First-principles data

r2SCAN run on LiTaCo₂H₆ (Fm3̄m) finished: max. atomic moment = 0.11 μB, μ_0M_s = 0.04 T, magnitude of the spin polarization at the Fermi level = 17 %, ferromagnetic stabilization energy relative to the lowest competing magnetic order = 3 meV per magnetic atom